DFT results

Within PBEsol, niningerite (magnesium sulphide) (+0.75% (111) biaxial strain) is found to have a hole mass (harmonic mean over directions) of 0.484 m_e, an energy relative to the unstrained cell of 1.008 meV/atom and a mean in-plane stress, positive in tension of 1.240 GPa.

Within RPBE, cubic perovskite GeTiO3 (remark: doubtful) is found to have a hole mass (harmonic mean over directions) of 1.488 m_e.

Within GLLB-SC, B1 zinc(II) oxide (+1.6% equibiaxial strain in (001), other strain components zero) is found to have a hole mass (harmonic mean over directions) of 0.962 m_e. Experiment gives unstrained ZnO (P63mc) a hole mass of 0.59 m_e (overall value).

Within PBE+D3, monoclinic LiAsBr4 (C2/m, #12) is found to have a hole mass (harmonic mean over directions) of 0.947 m_e.

Within revPBE+D3(BJ), trigonal ordered In0.5Ga0.5N (P3m1, #156) (-1.5% (11-20) biaxial strain) is found to have a hole mass (harmonic mean over directions) of 0.144 m_e.

tetragonal La2ScAlO6 (P4/mcc, #124) was studied in PBEsol, where its hole mass (harmonic mean over directions) equals 0.882 m_e and its energy relative to the I4/m order equals 21.46 meV/atom.

Within r²SCAN, alpha-cadmium(II) sulfate (+3% (100) biaxial strain) (remark: doubtful) is found to have a hole mass (harmonic mean over directions) of 5.686 m_e.

Within LDA, orthorhombic ordered Ga0.5Al0.5N (Pmn2_1, #31) (-0.8% (001) biaxial strain) is found to have a hole mass (harmonic mean over directions) of 0.607 m_e.

Within r²SCAN, monoclinic ordered Hf0.5Zr0.5O2 (Pc, #7) (external pressure of 8 GPa) (remark: doubtful) is found to have a hole mass (harmonic mean over directions) of 1.696 m_e.

monoclinic LuScTaNbO8 (P2, #3) was studied in PBEsol (remark: doubtful), where its hole mass (harmonic mean over directions) equals 2.148 m_e.

Within PBEsol, monoclinic ordered Ge1.5Si1.5N4 (Pm, #6) (+2.25% (001) biaxial strain) (remark: doubtful) is found to have a hole mass (harmonic mean over directions) of 1.178 m_e and an energy relative to the unstrained cell of 13.86 meV/atom.

monoclinic germanium oxide (Cc, #9) (+1.5% equibiaxial strain in (001), other strain components zero) was studied in LDA (remark: doubtful), where its hole mass (harmonic mean over directions) equals 5.021 m_e.